VSCl (#109)
functional: PBEsol with ACBN0's U's
theoretical band gap by ACBN0: 0.50 eV